amorphous SiO2 after drying, with 1.4 free OH/nm² and exposed, strained Si centers, F atom (bonded to C; one of 3 alike) of intact adsorbed CF3COOH, surface concentration Γ = 0.69 nm⁻² by HSE06 ΔSCF on r²SCAN+rVV10 geometries (remark: not checked against measurements; one small patch, and a learned potential made the glass; the surface is metastable, as it has a lower form; at best metastable, as a reacted form is lower) => F 1s core-electron binding energy shift (ΔCEBE) relative to F bound to C in an isolated CF3COOH molecule 0.80 eV
IrI2(a) → IrI(a) + I(a) on the Ir(111) facet by RPBE//rev-vdW-DF2 => transition-state energy relative to the adsorbed reactant 0.33 eV
bare (110) face of tungsten, reaction [C2H3O2]* + AlMe3 → Me* + [C2H3O2]AlMe2* (AlMe3 = trimethylaluminium) at a full inhibitor layer of acetic acid (bound by AcOH → C2H3O2* + ½ H2; 7.4 per nm²), less one molecule per cell,, in-plane cell area 1.48 nm² by optB88-vdW//r²SCAN+rVV10 (remark: not checked against measurements; from a constrained structure, not a true saddle) => TS energy relative to separated reactants 2.40 eV, activation energy Ea referenced to the adsorbed state 2.56 eV
CH2CNH adsorbed on the Ni/Si-terminated NiSi(111) surface by rev-vdW-DF2 => minimum bond length from adsorbed-species carbon to surface silicon 1.91 angstrom, minimum bond length from adsorbed-species nitrogen to surface silicon 1.84 angstrom, C-H bond length of the adsorbed species 1.10 angstrom, length of the C–C bond in the adsorbed state 1.45 angstrom, C-N bond length of the adsorbed species 1.36 angstrom, N-H bond length of the adsorbed species 1.03 angstrom
sulfur adatom on chlorine-terminated silicon (100)-(2×1) with one chlorine atom on each dimer atom, at an adsorbate coverage of 0.85 per square nanometre by rev-vdW-DF2//r²SCAN+rVV10 (remark: not checked against measurements; a bond of the surface opens) => adsorption energy (negative if bound) -4.11 eV
bare (111) face of copper, dichlorobis(cyclopentadienyl)hafnium adsorbed, in-plane cell area 0.88 nm² by r²SCAN+rVV10 => μ_cell(after adsorption) − μ_cell(before adsorption), positive for the positive end outward 0.46 e Å, ΔΦ -0.94 eV, ZPVE contribution to the adsorption energy -0.01 eV, harmonic ΔS of adsorption at 250 °C and 1 bar -180 J/(mol K)
gas-phase dissociation SbMe2(SMe)⁻ → SbMe2 + SMe⁻ by ωB97M-V//ωB97X-D3(BJ) (remark: not checked against measurements) => E_diss at 0 K 0.76 eV
Cl adsorbed on Al-terminated Al3Ta(110), Cl at 1.4 at./nm², strongest binding site by rev-vdW-DF2 => largest host-lattice atomic displacement u_max 0.09 angstrom, host deformation energy 0.06 eV
Ru(EtCp)2 adsorbed on bare θ-TaN(0001), ending in Ta, associative (non-dissociative) adsorption at 1.12 nm⁻² by r²SCAN+rVV10 (remark: this method missed its lab check; the program warned about an electronic state; partly dissociated, with a bond stretched by over 18%; the surface is metastable, as it has a lower form; at best metastable, as a reacted form is lower in r2SCAN+rVV10) => adsorption energy (negative if bound) -4.39 eV
gas-phase dissociation W(NMe2)⁻ → W + NMe2⁻ by ωB97M-V//ωB97X-D3(BJ) (remark: not checked against measurements; includes a large, rough spin-orbit shift; a ground state's spin is unsure) => E_diss at 0 K 3.55 eV
glassy InGaZnO4, O atom (neighbours Ga at 1.86 Å (which has 5 O), Zn at 2.13 Å (5 O), In at 2.23 Å (6 O), In at 2.34 Å (6 O)), melt-quench model no. 6, without defects, 1 eV smearing, energy calibration from the experimental ZnO peak position by r²SCAN with a full core hole (remark: not checked against measurements; a learned potential made the glass) => O K-edge XANES peak height (absolute cross section, peak 1 of 3) 1.33 Mb, cross section at the 2nd of 3 maxima in the O K-edge NEXAFS 0.54 Mb, oxygen K-edge X-ray absorption cross section at peak 3 of 3 0.47 Mb
anti-NiAs-type rhodium monoboride, (10-11) single crystal, transport along [-12-10], fully diffuse surface scattering (p = 0) by r²SCAN + a Boltzmann size-effect model (remark: not checked against measurements; its bulk resistivity comes from a calculation that missed its lab check) => thin-film resistivity at 295 K and 5 nm thickness 28.3 μΩ·cm, thin-film resistivity at 295 K and 10 nm thickness 19.2 μΩ·cm, thin-film resistivity at 295 K and 20 nm thickness 14.1 μΩ·cm
Ni3Sn intermetallic [#59], top-surface normal (110), J in the surface plane, J ⊥ [001], single crystal, p = 0, b > a setting by r²SCAN + a Boltzmann size-effect model (remark: not checked against measurements; its bulk resistivity comes from a calculation that missed its lab check) => ρ(295 K) of a square wire, w = h = 5 nm 31.6 μΩ·cm, ρ(295 K) of a square wire, w = h = 10 nm 19.9 μΩ·cm, ρ(295 K) of a square wire, w = h = 20 nm 13.9 μΩ·cm
a shorted capacitor of wurtzite AlN (0001) between Ni(111) electrodes, 8 cation planes thick, fcc Ni strained to fit the film, abrupt single-domain model by r²SCAN+rVV10 (remark: not checked against measurements) => zero-field Pz of the mid-film structure (layered hexagonal reference) 135.8 μC/cm2, displacement field D in the middle of the film 136.4 μC/cm2, out-of-plane strain at the film center relative to bulk with the same in-plane lattice parameters 0.1 %, average out-of-plane polar cation–anion displacement in the bulk 0.59 angstrom
Hf substituting for one Ru atom at a depth of 4.6 Å in Ru(10-10) by rev-vdW-DF2 (remark: this method missed its lab check on pure metals) => reaction energy ΔE for host + Hf(s) → Hf-substituted host + Ru(s) -0.72 eV
gaseous SnBrI2, name: bromodiiodotin by B2GP-PLYP-D3(BJ)//ωB97X-D3(BJ) (remark: not checked against measurements) => first vertical ionization energy 8.39 eV, adiabatic IE 7.82 eV, EA_ad 3.92 eV